Simulation summary

* ferroelectric lithium metaniobate (R3c), Br atom occupying an O lattice site: HSE06 nearest-neighbor Br-Li distance (charge state 0) 2.29 angstrom, Br dopant offset from the lattice site at q = 0 0.37 angstrom, nearest-neighbor Br-Li distance (charge state -1) 2.30 angstrom, Br dopant offset from the lattice site at q = -1 0.32 angstrom